Calculated properties

crystal  symmetry  system  theory  E_form [eV]
InGa2As3  P1  neutral Ga vacancy (site 2 of 4), 24-atom cell, from the pure elements  PET-OMat-S (machine-learned potential)  2.95